Compound & Space group & Method & Remark & E$_f$ [eV atom⁻¹] \\
\hline
Al$_4$Ni$_2$CoTi & Pm, no. 6 & rSCAN & doubtful: it includes the strain energy of another functional's geometry & -0.29 \\
AlSc$_3$Y$_2$N$_6$ & Cm, no. 8 & WC & doubtful: it includes the strain energy of another functional's geometry & -1.97 \\